DFT results

Task: estimate the r²SCAN+rVV10 result for tetragonal Hf0.25Zr0.75O2 in P42/nmc with non-compensating O vacancies at 1.56% of the O sites (stress-free, one quasi-random Zr24Hf8O63 cell).
Answer: ⟨Z*⟩ of Hf 5.42 e, ⟨Z*⟩ of Zr 5.34 e and ⟨Z*⟩ of O -2.72 e

Q: What does PBEsol + harmonic transition-state theory on rescaled r²SCAN geometries and vibrations give for one additional F atom incorporated in an amorphous Mo2C matrix (mean over cells, no tunneling) (remark: not checked against measurements; a most stable site has a host atom moved to another place, and a lower one may have been missed; an unconverged hop may be higher; a site's energy may be too low, if the glass itself settled; for H in metallic glasses such barriers are mostly above the measured ones; a learned potential made the glass; may be off by several orders of magnitude)?
A: The log₁₀(D/m² s⁻¹) at 25 °C is -42.8, the log₁₀(D/m² s⁻¹) at 100 °C is -35.6 and the log₁₀(D/m² s⁻¹) at 400 °C is -22.8.

Q: What does optB88-vdW//rev-vdW-DF2 give for the reaction SiCl2* → SiCl* + Cl* on Si-terminated ZrSi2(021) (axes c < a < b) (remark: not checked against measurements)?
A: The surface reaction energy ΔE, each adsorbate in its own cell is -0.77 eV.

Task: estimate the PBEsol on r²SCAN+rVV10 geometries result for an unsupported 5-cation-layer HfO2 (110) slab cleaved from the tetragonal P42/nmc phase (indexed on a 3.6 × 3.6 × 5.2 Å cell, bare, held to its symmetry) (remark: not checked against measurements; keeps its phase only while its symmetry is held).
Answer: surface formation energy (mean of both faces) 2.01 J/m2, energy above the bulk monoclinic (P21/c) polymorph 786.0 meV per cation and unsigned vacuum potential jump ΔV_vac between opposite faces 0.00 eV

Task: estimate the hybrid DFT (HSE06) result for the F_O substitution in the W(110)/amorphous SiO2/W(110) sandwich containing 1.8 extra O per nm² (9.6 Å from the electrode's outer plane at interface 1, in the amorphous SiO2, at a site bonded to 2 Si, 8.8×10¹³ per cm²) (remark: one site in one model; the defect moves or rebonds away from this site; not checked against measurements).
Answer: ΔE_f at the gate-electrode Fermi level, F2 and O2 molecules as references 2.00 eV

Q: What does HSE06 (partly with r²SCAN force constants) + T-matrix and Boltzmann transport give for Sn on Zn's site in ZnInGaO4 (space group R3m) (ordered model, charge +2, no free-carrier scattering, 1e20 defects/cm³, averaged over directions) (remark: the same calculation in r2SCAN missed its lab check on dopants that give free carriers; the defect's scattering is probably a little low; the real, disordered material conducts heat much less well; probably a little high, from the phonon mesh)?
A: The phonon thermal conductivity degradation (T = 300 K) is 13 % and the excess thermal resistivity at room temperature is 6.0 m K/kW.

Task: estimate the r²SCAN+rVV10 result for a gain peak (mostly the bend of CH bonded to two C; the higher in wavenumber of 2 such) in the infrared difference spectrum (after less before, reacting groups only, field normal to the surface, 20 cm-1 line width) of the step aniline → NHPh* + H* (aniline dissociates at a bond to H) on bare Cu(111) (0.9 nm² cell) (remark: such values missed their lab check in r2SCAN+rVV10; the product may have lower forms).
Answer: harmonic frequency ω 1486 cm⁻¹

Task: estimate the DFT (r2SCAN) result for polar orthorhombic (Pca21) ZrO2 with La on 12.5% of the cation sites, Ge on 6.25% of the cation sites and compensating vacancies on 3.12% of the O sites (stress-free, one quasi-random Zr26La4Ge2O62 cell, uniform polarization reversal with oxygen crossing the cation planes, through Pbcm) (remark: the same calculation in r2SCAN+rVV10 missed its lab check; the polar phase is strongly distorted; a more distorted form of the stress-free polar phase is lower; includes an atom's hop to another site; real films switch at far lower fields).
Answer: intrinsic coercive field from the maximum slope of the switching path, forward 19.9 MV/cm and ideal coercive field from the steepest point of the switching energy profile, backward 29.0 MV/cm

Task: estimate the rev-vdW-DF2//r²SCAN+rVV10 result for tricarbonyl(trimethylenemethane)ruthenium adsorbed on a full inhibitor layer of (dimethylamino)trimethylsilane (bound by SiMe3(NMe2) → SiC5H14N* + ½ H2; 2.0 per nm²), less one molecule per cell, on clean Co(0001) (1.47 nm² cell) (remark: not checked against measurements).
Answer: molecular ΔE_ads (negative for binding) -2.84 eV

Q: What does HSE06-D3(BJ)//r²SCAN+rVV10 give for the reaction Mg(NH3)* + 2 Cl* → Mg vacancy + MgCl2(NH3)(g) at a top Mg atom (originally bonded to 5 Cl) on MgCl2 (10-14) surface (1.56 nm² cell) (remark: not checked against measurements)?
A: The desorption energy of the volatile etch product is 3.31 eV.

Q: What does PBE0-D3(BJ)//ωB97X-D3(BJ) give for the gas-phase dissociative ionization e⁻ + NbBr → Nb⁺ + Br + 2 e⁻ (remark: not checked against measurements; includes a large, rough spin-orbit shift; an atom's spin-orbit lowering may be too small)?
A: The minimum energy thermochemically required for the reaction at 0 K is 10.73 eV.

Task: estimate the DFT (r2SCAN) result for F trapped at a vacancy of Al in NiAl (space group Pm-3m) (F next to 2 Al, one Ni atom moved from its own site to a site of Al) (remark: not checked against measurements; the lone vacancy reconstructs, with one Ni atom moved from its own site to a site of Al).
Answer: vacancy trapping energy of interstitial fluorine neglecting zero-point energy (positive when trapping is favorable) 1.97 eV and interstitial F–vacancy binding energy including zero-point energy (positive = attractive) 1.99 eV

Task: estimate the ωB97X-D3(BJ) result for the gas-phase reaction Ru(chd)(CO)2 + SiH3OH → RuH(OSiH3)(chd)(CO)2 (second reactant: a molecular model of a lone silanol, in its smallest model; surface modeled: silica; chd: 1,3-cyclohexadiene) (remark: the path may end in a higher isomer of the product).
Answer: Ru Hirshfeld charge (product) 0.37 e

Q: What does LC-ωPBE-D3(BJ)/SMD//B3LYP-D4 give for the aqueous cleavage of the Ti-O bond of Ti(OH)3-OSi(OH)3 (a cluster model of a silicate of Ti) by acid hydrolysis with H3O⁺ (3 further explicit waters, etchant at 1 mol/L, hydrolysis) (remark: this method missed its lab check; includes the metal's uptake of water; the metal may hold too few waters; forms with a further bridge, which can be much lower, were left out)?
A: The G(reactant complex) − G(separated reactants) at 25 °C is 6.1 kJ mol⁻¹, the activation free energy ΔG‡ for breaking the Ti-O bond at 25 °C (referenced to infinitely separated reactants) is 38.2 kJ mol⁻¹ and the Gibbs free energy of the product complex relative to the separated reactants at 25 °C is 25.3 kJ mol⁻¹.

Task: estimate the r²SCAN+rVV10 result for bare InP(110) (remark: a thin slab's edges, which may be those of its other face).
Answer: valence band maximum relative to the vacuum level -5.41 eV and conduction band minimum relative to the vacuum level -4.07 eV

Q: What does PBE0-D3(BJ)//ωB97X-D3(BJ) give for the gas-phase dissociative ionization e⁻ + InCl2(StBu) → InCl(StBu)⁺ + Cl + 2 e⁻ (remark: not checked against measurements)?
A: The minimum energy thermochemically required for the reaction at 0 K is 10.79 eV.

Q: What does RPBE on r²SCAN geometries give for an Ag substitutional on Hf in HfN (hafnium mononitride) (space group Fm-3m) (rich limits set by the pure elements or spontaneous vacancies, ignoring other compounds) (remark: not checked against measurements)?
A: The solution energy of Ag under Hf-rich conditions, relative to bulk Ag is 3.78 eV and the solution energy of Ag under N-rich conditions, relative to bulk Ag is 3.01 eV.

Task: estimate the rev-vdW-DF2 result for a single magnesium atom substituted into the platinum lattice 2.3 Å beneath the (111) face (remark: this method missed its lab check on pure metals).
Answer: energy to replace one platinum atom with magnesium using the elemental solids as reservoirs -2.73 eV and energy of segregation from the corresponding site 4.6 Å deep to this site (negative if favorable) -0.24 eV

Task: estimate the r²SCAN+rVV10 result for NaCl-type AlN with 6.25% Zn and 2.08% Mo substitution on the cation sublattice (stress-free, one quasi-random Al44Zn3MoN48 cell) (remark: this method missed its lab check).
Answer: energy referenced to the wurtzite polymorph 312.6 meV per formula unit

Task: estimate the ωB97M-V/SMD//B3LYP-D4 result for the third transition state in the aqueous cleavage of the Si-O bond of SiF3-OSiH3 (a cluster model of SiO2) by acid hydrolysis with H3O⁺ (3 further explicit waters, etchant at 1 mol/L, associative path; at this point: H transfer).
Answer: Wiberg bond index of the Si–O bond to the leaving group 0.46, IAO partial charge of the central Si 2.04 e and IAO-derived partial atomic charge on the O being displaced -0.89 e

Q: What does r²SCAN+rVV10 give for a 2-atom In cluster on Al(111) (lowest flat-lying form)?
A: The shortest In-In distance in the cluster is 3.07 Å, the shortest distance to a surface Al atom is 2.90 Å, the cluster-projected net spin moment, Hirshfeld scheme is 0.0 μB and the metal–support adhesion energy of the whole cluster, with the free cluster held in its adsorbed shape (positive if bound) is 3.60 eV.

Task: estimate the CCSD(T)//PBE0-D3(BJ) result for the gas-phase reaction Al(N(CH3)2)2Br → Al(N(CH3)2)2 + Br (remark: not checked against measurements).
Answer: 298 K enthalpy of reaction 440.7 kJ mol⁻¹

Q: What does B2GP-PLYP-D3(BJ)//ωB97X-D3(BJ) give for the gas-phase dissociative ionization e⁻ + ZnH(NEt2) → ZnH + NEt2⁺ (rearranged) + 2 e⁻ (remark: not checked against measurements)?
A: The minimum energy thermochemically required for the reaction at 0 K is 8.17 eV.

Task: estimate the r²SCAN+rVV10//rev-vdW-DF2 result for the reaction CH3C(O)NCH2* → CH3C(O)NCH* + H* on Ru(0001) (remark: not checked against measurements).
Answer: surface reaction energy ΔE, each adsorbate in its own cell -0.09 eV